DFT results

Calculations on AlBN₂ [P4̄m2] (+2.4% shear strain between [100] and [001]) with GW (G0W0@PBE) yield a theoretical smallest direct gap of 4.504 eV.

Calculations on NbTaRb₂O₆ [Fm3̄m] with HSE06@PBE yield a theoretical smallest direct gap of 3.518 eV.

With PBEsol0, we obtain for YScAl2O6 [I-42m] a theoretical smallest direct gap of 5.368 eV.

With HSE06@PBE, we obtain for AlB₂N₃ [Cm] (+2.4% biaxial strain in the (001) plane) a theoretical smallest direct gap of 4.557 eV.

Calculations on Ge₂SbAsTe₅ [P3m1] (-0.75% biaxial strain in the (0001) plane) with rev-vdW-DF2 yield a theoretical smallest direct gap of 0.269 eV.

With HSE06@PBE, we obtain for Cd₂MgS₂Se [P3m1] (at 2 GPa) a theoretical smallest direct gap of 1.910 eV.

Calculations on 6H-SiC [P63mc] (started as P63mc) with WC yield a theoretical smallest direct gap of 3.057 eV. Measurements on SiC (3C, F-43m) find a smallest direct gap of 6.0 eV (298 K).

Calculations on AlIn₂P₃ [Imm2] with HSE06@PBE yield a theoretical smallest direct gap of 2.127 eV.

Calculations on Sr₄Te₃Se [Pm3̄m] with PBE0@PBE yield a theoretical smallest direct gap of 3.197 eV.

Calculations on dirubidium trisulfide [Cmc2₁] with HSE06@PBE yield a theoretical smallest direct gap of 2.379 eV.

Calculations on Na3V6N11 [P4bm] (at 10 GPa) with HSEsol yield a theoretical smallest direct gap of 1.216 eV.

Calculations on Cd2Zn3S5 [R3m] with GGA-PBEsol yield a theoretical smallest direct gap of 1.349 eV.

Calculations on YLa₃O₆ [P3m1] (-1% uniaxial strain along [1-100]) with revPBE yield a theoretical smallest direct gap of 3.987 eV.

Calculations on Li2TaNbO6 [R-3] with GGA-PBE yield a theoretical smallest direct gap of 3.050 eV.

With r2SCAN meta-GGA, we obtain for PtSr₂TeO₆ [I4/m] a theoretical smallest direct gap of 0.171 eV.

Calculations on caesium lead iodide [Pm3̄m] (on the lattice of CsPbBr3) with HSE06@PBE yield a theoretical smallest direct gap of 1.226 eV.